First-principles data

MS2 run on Ba1 Cu1 F6 Ni1 in C2 finished: net spin moment = 0.33 Bohr magnetons per atom
MACE-MPA-0 (machine-learned potential) run on Ag6 Hf1 Mg3 Ti2 in Cmmm, -1% uniaxial strain along [100] (remark: doubtful: it relaxed to a cell whose proportions differ from the given one's by over 8%) finished: volume = 18.3 A^3/atom
PBEsol run on Cu2 Ni5 Ru1 in P-6m2 finished: average DOS within approximately ±0.2 eV of the Fermi level = 1.618 states/eV per atom, spin polarization ratio near the Fermi energy = -64.28 %, largest local magnetic moment (spin contribution) = 0.731 μB
PBEsol run on ordered MgMnS1.5Se0.5 in R3m, on the lattice of Mg2Cd2S3Se finished: average electron effective mass = 2.78 m_e